Q: What does DFT (r2SCAN) give for an O atom (bonded to 1 In and 2 Ga; 2.52 Å from the defect) at an O vacancy holding one H (charge -1; as H on metal; the missing O was bonded to 2 Ga and 1 Zn; nearest metals Ga at 1.4 Å, Ga at 1.4 Å, Zn at 1.9 Å, Ga at 3.8 Å and In at 3.8 Å) in low-density a-InGaZnO4 (ρ = 5.24 g/cm³) (remark: such values missed their lab check; a learned potential made the glass; metals trap two of the electrons, and in HSE06 such forms are almost never as stable as charge +1)?
A: The electric quadrupole coupling constant C_Q of the O-17 nucleus is 4.93 MHz and the η (EFG) is 0.38.

Q: What does RPBE//rev-vdW-DF2 give for the reaction RuOF4* + Si* → RuOF3* + SiF* on Ru(0001) (remark: this method puts whole depositions too far uphill)?
A: The energy of reaction with all species adsorbed separately is -2.03 eV.